Task: estimate the DFT (r2SCAN) result for tetragonal La4Mn2Ni5PtSi8 (#121).
Answer: net magnetic moment 0.31 μB per atom

Task: estimate the GAM result for monoclinic MnAuO3 (manganese gold oxide) (#11) (remark: not the ground state).
Answer: net magnetic moment 0.80 μB per atom

Q: What does DFT (r2SCAN) give for the (001) surface of NaReF6 (Fm-3m) (8.4 Å film)?
A: The net magnetic moment is 0.25 μB per atom.

Task: estimate the hybrid DFT (HSE06) result for a (100) film of Fe3Ir8 (about 8 Å thick ({510} on the underlying cubic axes), with Co for the outermost Ir).
Answer: net magnetic moment 1.17 μB per atom

Q: What does DFT (r2SCAN) give for the (111) surface plane of cubic Cs2UBr6 (cesium uranium bromide) (#225) (film thickness 19.1 Å)?
A: The net magnetic moment is 0.22 μB per atom.

Q: What does LDA+U give for tetragonal INpO (#129)?
A: The net magnetic moment is 1.33 μB per atom.

Q: What does DFT-PBEsol give for the (110) surface plane of tetragonal Pt4NiAg intermetallic (#123) (film thickness 3.9 Å)?
A: The net magnetic moment is 0.21 μB per atom.

Task: estimate the hybrid DFT (HSE06) result for the (100) surface of orthorhombic LuFeO3 (Pnma) (8.3 Å film).
Answer: net magnetic moment 1.00 μB per atom